{"formula": "Na2MgSnBr6", "sg": "R3, No. 146", "xc": "r²SCAN", "D_calc [g/cc]": 3.722, "⟨dNN⟩ [Å]": 2.765, "lattice parameter along the a axis [Å]": 7.261, "c [Å]": 19.59, "avg. NN distance at the Mg site (6 neighbors) [Å]": 2.708}
{"formula": "Ga2AlBSb4", "sg": "P3m1, No. 156", "xc": "DFT-LDA", "Debye characteristic temperature from elastic data [K]": 294.7}
{"formula": "SnSi3", "sg": "P-6m2", "xc": "SCAN", "density of states within about 0.2 eV of the Fermi energy [states/eV per atom]": 0.093}
{"formula": "Cd2Mg2SeS3", "sg": "C2, No. 5", "xc": "PET-MAD-S 1.6 (machine-learned potential)", "formation energy [eV per atom]": -1.22}